Computed values

trigonal Cd3Hg3SSe5 in No. 156 was studied in PET-OMat-S (machine-learned potential) (remark: without LO-TO splitting), where its ω_max(Γ) equals 232 1/cm.
MgZnO2 in R3m was studied in PBEsol, where its formation energy equals -2.04 eV atom⁻¹.
orthorhombic FeMnSn in No. 62 (-1.2% (001) biaxial strain) was studied in PBEsol, where its cell length a equals 5.218 Å, its b equals 4.111 Å, its lattice parameter c equals 7.977 Å, its density ρ equals 8.908 g cm⁻³, its average nearest-neighbor distance equals 2.578 Å and its min. Mn–1NN distance equals 2.609 Å.
hexagonal AlTaZr in No. 194 was studied in PBEsol, where its C33 equals 340.1 GPa, its C44 equals 60.03 GPa, its ν (Hill average) equals 0.283, its isotropic aggregate VP equals 5.190 km/s, its polycrystalline shear wave velocity equals 2.854 km/s and its Debye temperature from elastic wave velocities equals 360.1 K.
Pb3Ge3Si2 in R3m was studied in r²SCAN, where its formation energy equals 0.25 eV atom⁻¹.
Within LDA, cubic AlCr4CuSe8 in No. 216 (-2% [110] uniaxial strain) is found to have a magnetic moment per atom of 0.86 μ_B/atom.
Within MACE-MPA-0 (machine-learned potential), rhombohedral Co3GaMn2S8 in No. 166 (remark: not the ground state; without LO-TO splitting) is found to have an ω_max(Γ) of 280 1/cm.
monoclinic PtSSe7Sn3 in No. 8 was studied in rVV10, where its bulk modulus equals 38 GPa.